Calculated properties

aqueous cleavage of the Si-Si bond of Si(SiH3)(PH2)(OH)-SiH3 (a cluster model of silicon with phosphorus) by HF, extra explicit waters: 3, etchant: 1 M, mechanism: associative; r2SCAN-D4/SMD//B3LYP-D4 (remark: this method missed its lab check; the change with temperature is unreliable); log10 of the per-bond transition state theory rate in s⁻¹ at 80 °C in 1 M etchant -2.4
amorphous multicomponent oxide with In, Ga and Zn cations in a mole ratio of 1:1:2, Zn atom (neighbours O at 2.01, 2.03 and 2.07 Å; H at 1.65 Å; nearest metal Zn at 2.63 Å; 1.65 Å from the defect) at an O vacancy holding one H (charge -1; as H on metal; the missing O was bonded to 1 In and 2 Zn; nearest metals Zn at 1.9 Å, Zn at 2.3 Å, Zn at 2.9 Å, In at 2.9 Å and Zn at 3.3 Å); r²SCAN (remark: such values missed their lab check; a learned potential made the glass; it may ionize in a larger cell; metals trap two of the electrons, and in HSE06 such forms are almost never as stable as charge +1; includes a lasting rearrangement of the glass); ⁶⁷Zn C_Q 37.3 MHz; electric-field-gradient (EFG) asymmetry η 0.46
initially bare bixbyite In2O3(111) surface at an adsorbed HCl coverage of 0.6 nm⁻², surface area of 1.78 nm² per cell; r2SCAN+rVV10; Q_Bader (mean) of added H bound to 1 O 0.59 e; d_H-O (avg.), added H bound to 1 O 0.964 Å
InGaZnO4 in P2/m, vanadium-for-Ga substitution, Ga and Zn ordered in rows, charge +1, spin 1/2, about Cs symmetry, nucleus: O with 1 Ga at 1.87 Å, 2 Zn at 2.02 Å and 1 V at 2.12 Å, 2.12 Å from the atom with the most spin; DD-PBE0 on HSE06 geometries; a_iso(¹⁷O) 2.52 MHz; anisotropic ¹⁷O hyperfine coupling constant b (A∥ = a + 2b) -1.05 MHz; ¹⁷O quadrupolar coupling constant C_Q -2.54 MHz; Voronoi spin population of the atom 0.005 electrons
α-quartz SiO2 in P3221, B on Si's site next to P on Si's site, charge +1, spin 1/2, about C1 symmetry, nucleus: B with 4 O at 1.39 to 1.51 Å, part of the defect, 1.47 Å from the atom with the most spin; HSE06; nuclear quadrupole coupling constant of ¹¹B -1.15 MHz; EFG asymmetry (V_xx − V_yy)/V_zz 0.15; Voronoi spin population of the atom -0.018 electrons; local s-channel spin population (PAW-sphere projection) -0.004 electrons; net p-electron spin within the atom's projector augmented-wave sphere -0.014 electrons
Si(100)-(2×1), with one H on each dimer atom, etch step (*Si)2SiF2 + H2O(g) → (*Si)SiF2(OH) + *SiH (H2O breaking the Si-Si back bond; once the site has reacted with 1 HF), 1.18 nm² cell; transition-state theory on ωB97M-V//r2SCAN+rVV10 (remark: r2SCAN+rVV10 missed its lab check on barriers); log10 of the reaction rate per free site (s⁻¹) from the gas at 1 Torr and 25 °C -17.3; log10 of the reaction rate per free site (s⁻¹) from the gas at 1 Torr and 250 °C -9.1; log10 of the reaction rate per free site (s⁻¹) from the gas at 1 Torr and 600 °C -4.7; log10 of the unimolecular rate constant in s⁻¹ at 25 °C, adsorbed state to transition state -11.7; log10 of the unimolecular rate constant in s⁻¹ at 250 °C, adsorbed state to transition state -2.1
gaseous CoO(OH)2, name: dihydroxooxocobalt; PBE0-D3(BJ)//ωB97X-D3(BJ) (remark: not checked against measurements; the double hybrid and the other functionals disagree); vertical ionization energy 10.44 eV
wurtzite AlN with 4.17% Si on the cation sublattice and 4.17% C on the anion sublattice, cell and ions relaxed to zero stress, single Al46Si2C2N46 SQS cell; LDA; c-axis longitudinal speed of sound under open-circuit conditions 10.99 km/s
amorphous multicomponent oxide with In, Ga and Zn cations in a mole ratio of 4:2:3, O atom (neighbours Ga at 1.90 Å (which has 4 O), Zn at 1.96 Å (4 O), In at 2.13 Å (5 O), Zn at 2.14 Å (4 O); 2.1 Å from the defect) at an O vacancy (charge +2; the missing O was bonded to 1 Ga and 2 Zn; nearest metals Zn at 2.0 Å, Ga at 2.1 Å, Zn at 2.3 Å, In at 3.5 Å and Ga at 3.6 Å); HSE06 on r2SCAN geometries (remark: such values missed their lab check; a learned potential made the glass); ¹⁷O NMR quadrupolar coupling parameter C_Q 2.09 MHz; electric-field-gradient (EFG) asymmetry η 0.45
amorphous Si3N4 with 4.3×10¹⁴ cm⁻² NH2 and 4.3×10¹⁴ cm⁻² NH, reaction N-H* + MoCl5 → N-MoCl4* + HCl at a full inhibitor layer of 1,2,4-triazole (bound by triazole + NH2* → C2H2N3* + NH3; 3.4 per nm²), in-plane cell area 1.16 nm², pressure of the gas 10 Pa; transition-state theory on rev-vdW-DF2//r2SCAN+rVV10 (remark: not checked against measurements; its edge-sharing tetrahedra may be unusually reactive; one patch of a glass that a learned potential made; the slab has a lower form; with estimated vibrations); log10 of the site-normalized net reaction rate in s⁻¹ at 250 °C, with competing channels neglected -17.7; log10 of the site-normalized net reaction rate in s⁻¹ at 400 °C, with competing channels neglected -14.2; log10 of the site-normalized net reaction rate in s⁻¹ at 550 °C, with competing channels neglected -12.0
aqueous cleavage of the Si-O bond of Si(OH)2-O in the ring Si(OH)2O(SiH2O)2 (a cluster model of strained SiO2) by acid hydrolysis with H3O⁺, extra explicit waters: 3, etchant: 1 M, mechanism: associative; LC-ωPBE-D3(BJ)/SMD//B3LYP-D4 (remark: this method missed its lab check; the change with temperature is unreliable; probably too high, as the hydronium must stay beside the bond); log10 of the per-bond transition state theory rate in s⁻¹ at 80 °C in 1 M etchant -2.9; log10 of the per-bond transition state theory rate in s⁻¹ at 160 °C in 1 M etchant -1.8
bare TiN(100), C atom (in C4F6; bonded to F and 2 C; one of 2 alike) of reacted octafluorocyclobutane (split into C4F6 (on Ti) and 2 × F (on Ti)), coverage 0.86 per nm²; r2SCAN ΔSCF on r2SCAN+rVV10 geometries (remark: not checked against measurements; other products may be lower; a charge-transfer final state, so the main line may lie higher); core-level C 1s binding-energy shift (relative to C bonded to 2 F and 2 C in gaseous C4F8, after adding the adsorbate-free surface's work function) -6.49 eV; final-state (screening) part of the C 1s shift (relative to C bonded to 2 F and 2 C in gaseous C4F8, after adding the adsorbate-free surface's work function) -3.68 eV
amorphous In-Ga-Zn oxide (In:Ga:Zn = 2:3:1), In atom (neighbours O at 2.04, 2.04, 2.05 and 2.07 Å; nearest metal Zn at 3.21 Å; 3.02 Å from the defect) at an O vacancy (charge +1; the missing O was bonded to 2 In and 1 Ga; nearest metals In at 2.3 Å, In at 2.4 Å, Ga at 2.9 Å, In at 3.0 Å and Zn at 3.4 Å); LAK on r2SCAN geometries (remark: a learned potential made the glass; it may ionize in a larger cell; this form is never the stable one in HSE06); l = 0 component of the spin population in the atom's PAW augmentation sphere 0.005 electrons; α minus β p-electron population in the atom's PAW sphere -0.001 electrons; d component of the site-projected spin magnetisation (PAW sphere) 0.000 electrons
monoclinic HfO2 in P21/c, F on O's site, charge -1, on the O site with 3 Hf at 2.04 to 2.14 Å, atom: Hf with 6 O at 2.07 to 2.28 Å and 1 F at 2.24 Å, 2.2 Å from the defect; HSE06 ΔSCF on r2SCAN geometries (remark: such values missed their lab check, which had only other elements; the frozen core may make Hf's shifts 10 to 20% too large); change in hafnium 4f binding energy from its perfect-crystal value -2.15 eV
beta-Ga2O3 in C2/m, Al on Ga's site next to a vacancy of Ga, charge -1, spin 1, on the Ga site with 4 O at a mean 1.84 Å and the Ga site with 4 O at a mean 1.84 Å, about C2h symmetry, nucleus: O with 2 Ga at 1.97 Å, with the most spin, mean of 2 alike; r2SCAN on HSE06 geometries; ¹⁷O quadrupolar coupling constant C_Q -13.7 MHz; Voronoi spin population of the atom 0.883 electrons
C replacing Si at the (110) twin boundary in NiSi with the MnP structure, solute on the Si site 3.3 Å away from the interface plane, boundary area of 0.68 nm² per solute atom; r²SCAN (remark: not checked against measurements); energy change on moving the solute from a substitutional site in bulk NiSi to the segregation site 0.06 eV